First-principles data

At the r2SCAN+D3(BJ)-ATM level, an Ag3SiTe4(100) slab in I-42m (15.4 Å slab) shows an electron work function of 4.50 eV.
According to vdW-DF3-opt2, NbW2Mo4 in I4mm has a near-Fermi-level density of states (DOS, window half-width ≈ 0.2 eV) of 0.440 states/eV per atom.
According to hybrid DFT (HSE06), an Y3AuAl3Ge2(10-10) slab in P-62m (18.1 Å slab) has a calculated energy gap of 0.00 eV.
According to r2SCAN+rVV10, Au_In^{0} (9-fold site) in Ni3AuIn2 in P-6m2 (36-atom cell, μ_i = μ_i(pure element)) has a formation energy of 1.32 eV.
According to hybrid DFT (HSE06), CsTe4 in P21/c has a calculated largest energy gap near the Fermi level of 1.038 eV and a calculated HOMO-LUMO energy gap ΔE_HL of 1.038 eV.
According to SG4, Se_P in BaPt2P in I41/amd (1 in every 8 substituted) has an energy of substitution of 0.18 eV.
At the TASK level, a (0001) film of VSn2 (thickness ~7 Å, Pb replacing the outermost Sn atoms) (remark: doubtful) shows a near-Fermi-level density of states (DOS, window half-width ≈ 0.2 eV) of 0.447 states/eV per atom and a spin polarization around the Fermi energy of -20.16 %.
At the TM level, In_Zn (site 1 of 2) in ZnTe in Pmmn (1 in every 12 substituted) (remark: doubtful: it includes the strain energy of another functional's geometry) shows an energy of substitution of 1.00 eV.
At the DFT (PBEsol) level, Pb substituting for Ag in LiAgGa2S4 in I-4 (1 in 4) shows an energy of substitution of 1.78 eV.
According to GFN1-xTB (tight binding), Nb_Mo in Chevrel-phase Mo3S4 (1 in every 12 substituted) has a calculated HOMO-LUMO energy gap ΔE_HL of 0.000 eV.
According to DFT (r2SCAN), Ba3Fe2AlO9 in P-3m1 has a lattice parameter a of 5.533 Å and a c-axis lattice parameter of 6.780 Å.
At the hybrid DFT (HSE06) level, a Co4PtNi(11-20) slab in P6/mmm (4.0 Å slab) shows a calculated energy gap of 0.00 eV.
At the hybrid DFT (HSE06) level, an IrAl6Si2(10-10) slab in P-62m (5.8 Å slab) shows a near-Fermi-level density of states (DOS, window half-width ≈ 0.2 eV) of 0.224 states/eV per atom.
According to LAK, v_Pt^{0} in Pt2SSe in P-4m2 (32-atom cell, μ_i = μ_i(pure element)) (remark: doubtful: it includes the strain energy of another functional's geometry) has a formation energy of 2.12 eV.
According to hybrid DFT (HSE06), Ni2SnSb in Pmmn has a calculated energy gap of 0.00 eV.
According to r2SCAN+rVV10, Cr_Te^{0} (next to 2 Cr and 1 V) in InCr3VTe8 in R3m (26-atom supercell) has a near-Fermi-level density of states (DOS, window half-width ≈ 0.4 eV) of 0.281 states/eV per atom, a spin polarization around the Fermi energy of 92.31 %, a cell spin magnetic moment of 27.96 μB and a maximum local spin moment of 4.049 μB.